First-principles data

Ba2(C3O3N3)(OCN) (P-1), at 300 K
functional: r2SCAN
κ_lat: 1.1 W/(m·K)
isotopically pure κ_ph: 1.1 W/(m·K)
heat-capacity-weighted anharmonic linewidth-to-frequency ratio in percent: 3.5

CaSb2Te4 (R-3m), holes
functional: r2SCAN with spin–orbit coupling
remark: The undoped crystal's own electrons and holes change the coefficient by 10 μV/K or more up to 10¹⁸ per cm³ at 600 K and up to 10¹⁹ at 900 K, and the second set's often at heavier doping and lower temperature too. Those values, of which some even have their sign reversed, hang on the gap, and on giving electrons and holes the same relaxation time. r2SCAN usually makes a gap too narrow. HSE06 gives these bands a gap of 0.53 eV
Seebeck coefficient (1e+18 cm⁻³ doping, 900 K): -25 μV K⁻¹

Ti4MnIn3 (#123)
functional: r2SCAN with spin–orbit coupling
MAE per unit volume: 0.0091 MJ/m³
magnetic anisotropy energy (MAE): 0.0027 meV per magnetic atom

Mg3Rh2PtIn3 (#189)
functional: r2SCAN
V_zz at the Pt nucleus: 9.74 ×10²¹ V/m²
platinum electric field gradient (EFG) asymmetry parameter: 0.00

BaZn2(BO3)2 (#19), temp. 300 K
functional: r2SCAN
κ_lat: 1.1 W/(m·K)
isotopically pure κ_ph: 1.1 W/(m·K)
κ_L at 100 nm grain size: 0.94 W/(m·K)
phonon thermal diffusivity D_ph: 0.48 mm²/s
heat-capacity-weighted anharmonic linewidth-to-frequency ratio in percent: 3.2

Ba5Ga2N4 (#64)
functional: r2SCAN+rVV10
shortest Ga–N bond length: 1.93 angstrom
shortest Ba–N bond length: 2.71 angstrom

Zr2Pd3Au2 (#12), Mössbauer hyperfine parameters of 197Au
functional: r2SCAN
quadrupolar splitting for Au: 0.68 mm/s
V_zz at the Au nucleus: 5.62 ×10²¹ V/m²
gold electric field gradient (EFG) asymmetry parameter: 0.93

orthorhombic platinum dibismuthide
functional: r2SCAN+rVV10
V_zz at the Pt nucleus: -2.34 ×10²¹ V/m²
platinum electric field gradient (EFG) asymmetry parameter: 0.95

FeOTe (Pmma)
functional: r2SCAN
T_CW: -573 K

NiPd7 (#225)
functional: r2SCAN
remark: metallic, and in good metals electrons carry most of the heat
B/G ratio: 2.92
P-wave velocity V_P: 4.81 km/s
transverse acoustic velocity: 2.33 km/s
average sound velocity: 2.62 km/s
Debye temperature: 319 K
lower limit of lattice thermal conductivity: 0.88 W/(m·K)

BaSrCu2Se2F2 (#99), Br on the Se site (Br_Se), 1a (0, 0, 0.5)
functional: r2SCAN with HSE06 band edges
E_ZPL (hole capture, initial charge -1): 1.63 eV
reorganization energy for hole capture by the q = -1 defect: 0.56 eV
mean phonon energy E_ph for capture of a hole by the -1 charge state: 18 meV
E_em (radiative h⁺ capture, initial charge -1): 1.07 eV
300 K emission peak width (FWHM) for capture of a VBM hole by the -1 charge state: 0.41 eV

CaCo2O4 (#62)
functional: r2SCAN+U
m* (hole polaron): 9.3 m_e

In5GaS8 (#82)
functional: r2SCAN
root-mean-square displacement of indium along the c axis at 298 K: 0.152 angstrom
root-mean-square displacement of indium perpendicular to the c axis at 298 K: 0.119 angstrom
root-mean-square displacement of gallium along the c axis at 298 K: 0.149 angstrom
root-mean-square displacement of gallium perpendicular to the c axis at 298 K: 0.108 angstrom
root-mean-square displacement of sulfur along the c axis at 298 K: 0.137 angstrom
root-mean-square displacement of sulfur perpendicular to the c axis at 298 K: 0.120 angstrom

BaRuIrO6 (#149)
functional: r2SCAN
V_zz at the Ir nucleus: -23.2 ×10²¹ V/m²
iridium electric field gradient (EFG) asymmetry parameter: 0.00
unsigned quadrupole coupling constant (QCC) of Ir: 459 MHz
position of the highest-frequency peak in the iridium NQR spectrum: 229 MHz

Cs2HgUCl6 (#11)
functional: r2SCAN+rVV10
V_zz at the Hg nucleus: -4.21 ×10²¹ V/m²
mercury electric field gradient (EFG) asymmetry parameter: 0.54
unsigned quadrupole coupling constant (QCC) of Hg: 39.4 MHz
position of the highest-frequency peak in the mercury NQR spectrum: 20.6 MHz

CaZr2IrO8 (#65)
functional: r2SCAN with spin–orbit coupling
orbital moment of Ir for c-axis magnetisation: -0.031 μB
m_orb(Ir) for M ∥ b: -0.018 μB

Mn2ZnGa (Pmmn)
functional: r2SCAN
cell volume per atom: 14.2 Å^3/atom

BaAg2GeSe2S2 (C2)
functional: r2SCAN+rVV10
root-mean-square displacement of Ag along one axis at 0 K: 0.055 angstrom
root-mean-square displacement of Ba along one axis at 0 K: 0.042 angstrom
root-mean-square displacement of Ge along one axis at 0 K: 0.042 angstrom
root-mean-square displacement of Se along one axis at 0 K: 0.046 angstrom
root-mean-square displacement of S along one axis at 0 K: 0.056 angstrom

Ba4AsP (#123)
functional: r2SCAN+rVV10
enthalpy of formation: -1.09 eV per atom

Rh2NiSn (Fm-3m)
functional: r2SCAN
enthalpy of formation: -0.28 eV per atom

FeIr2 (#12)
functional: r2SCAN
iron electric field gradient (EFG) asymmetry parameter: 0.08

HfSiO4 glass, Cr on the Hf site (Cr_Hf), mean of the individual site values
functional: HSE06
remark: this method missed its lab check; a learned potential made the glass; only 1 of 6 sites gave a value
vertical (Franck–Condon) +1 → +2 transition level above the VBM: -0.63 eV
vertical trap depth below the conduction band edge for q = +1 → +2: 6.67 eV

SrSnV2O8 (#15), Al on the Sn site (Al_Sn), optimal growth conditions for forming the defect
functional: r2SCAN with HSE06 band edges
charge-state 0 formation energy (E_F at the VB maximum): 1.96 eV

rhombohedral YOF(0001)/hexagonal ZnS(0001)A interface
functional: r2SCAN+rVV10 with HSE06 band edges
ΔE_v (YOF relative to ZnS): -1.78 eV
ΔE_c (YOF relative to ZnS): 1.44 eV